r²SCAN+SOC gives Ba₂SrIn [P4mm] a density of electronic states g(E) within roughly 0.4 eV on either side of the Fermi level of 1.119 states/eV per atom. r2SCAN meta-GGA predicts that a neutral Se vacancy (site 2 of 2) in Y₆GeP₂Se₃ [P-1] (supercell of 36 atoms) has a density of electronic states g(E) within roughly 0.4 eV on either side of the Fermi level of 0.294 states/eV per atom. HSE12s gives Au substituting for Pd in TiPdNi4 [F-43m] (1 in 4) a density of electronic states g(E) within roughly 0.4 eV on either side of the Fermi level of 0.466 states/eV per atom. N12 gives La₆PdIn₂ [P-62m] a density of electronic states g(E) within roughly 0.4 eV on either side of the Fermi level of 1.524 states/eV per atom. optB86b-vdW gives LaV₂Si₂C [P4/mmm] a density of electronic states g(E) within roughly 0.4 eV on either side of the Fermi level of 0.648 states/eV per atom. r2SCAN meta-GGA predicts that Sr₃TaGa₂O₉ [P-3m1] has a density of electronic states g(E) within roughly 0.4 eV on either side of the Fermi level of 0.440 states/eV per atom. GGA-PBEsol predicts that Hf₂Co₃Al [P6₃/mmc] has a density of electronic states g(E) within roughly 0.4 eV on either side of the Fermi level of 0.905 states/eV per atom, a G_Hill of 77.73 GPa, an E_VRH of 204.8 GPa, an elastic stiffness coefficient c11 of 345.5 GPa, an elastic stiffness coefficient c12 of 90.25 GPa and an elastic stiffness coefficient c13 of 121.6 GPa. r2SCAN meta-GGA gives Si substituting for Bi in Hf3Zr3ZnBi2 [P31m] (1 in 12) a density of electronic states g(E) within roughly 0.4 eV on either side of the Fermi level of 0.574 states/eV per atom. HISS gives WMoRuPt [Pmmm] a density of electronic states g(E) within roughly 0.4 eV on either side of the Fermi level of 0.395 states/eV per atom. r2SCAN meta-GGA gives Hf₃Zr₂Nb₂N₇ [R3m] a density of electronic states g(E) within roughly 0.4 eV on either side of the Fermi level of 0.335 states/eV per atom. HSE06 hybrid DFT gives a substitutional As impurity at the Sb site in Zr₆IrSb₂ [P-62m] (doped with 16.7% arsenic) a density of electronic states g(E) within roughly 0.4 eV on either side of the Fermi level of 0.535 states/eV per atom. GGA-PBEsol predicts that V₁₀CuAu [C2/m] (remark: doubtful: it relaxed to a cell whose proportions differ from the given one's by over 8%) has a density of electronic states g(E) within roughly 0.4 eV on either side of the Fermi level of 1.075 states/eV per atom, a G_Hill of 73.22 GPa, an E_VRH of 195.6 GPa, a frequency of the highest optical mode at Γ in the computed cell of 304.4 cm^-1, a mixing enthalpy with respect to Cmmm V₅Au and Cmmm V₅Cu of -1.172 meV atom⁻¹ and a Hill-averaged Poisson ratio of 0.335. r2SCAN meta-GGA predicts that a neutral Fe vacancy (8-fold site) in Ti₃Fe₄Ga [P4/mmm] (supercell of 32 atoms) (remark: doubtful: a label or description may not fit the structure that was computed) has a density of electronic states g(E) within roughly 0.4 eV on either side of the Fermi level of 0.380 states/eV per atom. BEEF-vdW gives a substitutional In impurity at the Si site in PtNiSi [P4/nmm] (substitution level 1/8) a density of electronic states g(E) within roughly 0.4 eV on either side of the Fermi level of 0.211 states/eV per atom. GGA-PBEsol predicts that a neutral P vacancy in Ga4PAsSb2 [R3m] (32-atom cell) (remark: doubtful: a label or description may not fit the structure that was computed) has a density of electronic states g(E) within roughly 0.4 eV on either side of the Fermi level of 0.225 states/eV per atom. GGA-PBEsol predicts that Si substituting for Fe in FeB [Cmcm] (1 in 12) has a density of electronic states g(E) within roughly 0.4 eV on either side of the Fermi level of 0.661 states/eV per atom, a spin polarization near EF of -33.04 %, a total magnetization of the cell of 7.409 Bohr magnetons and a maximum site-projected spin moment of 0.983 Bohr magnetons.